DFT results

formula	system	theory	remark	result
OH-terminated SiO2(101) (α-cristobalite, single silanols, 4.9 OH nm⁻²)	etch step (*O)SiCl3 + HCl(g) → *OH + SiCl4(g) (HCl breaking the last Si-O back bond; once the site has reacted with 2 HCl), 1.63 nm² cell	RPBE//r2SCAN+rVV10	r2SCAN+rVV10 missed its lab check on barriers	activation energy from the adsorbed state 2.05 eV; transition-state energy relative to the separated reactants 1.91 eV; Ea,rev (from adsorbed products) 1.88 eV
2×1-reconstructed Ge(001), otherwise H-terminated	reaction SnH3* + H* → SnH2* + H2(g) (elimination from an adsorbed fragment; the group's H leaves with the other site's H) at the two atoms of one dimer (Ge-SnH3 and Ge-H), 2.56 nm² cell	HSE06-D3(BJ)//r2SCAN+rVV10	not checked against measurements	Ea 1.61 eV